compound	system	method	remark	Ru-C bond length in the transition state (breaking bond) [angstrom]	magnitude of the imaginary frequency at the transition state in the rigid-slab approximation [cm-1]	q$_{Bader}$(ads) at the TS [e]	ZPE correction to the forward barrier [eV]
the reaction Ru(Me-amd)2(CO)2* → Ru(Me-amd)2(CO)* + CO* on Ru(0001) precovered with 10.1 H per nm²	1.59 nm² cell, Me-amd: N,N'-dimethylacetamidinate	rev-vdW-DF2	the search may have missed a lower arrangement of the layer	2.71	193	-0.92	-0.04